First-principles data

Crystal  Symmetry  Functional  B_0 [GPa]
Co₂Al₂Ge  P3̄m1  HSE06  170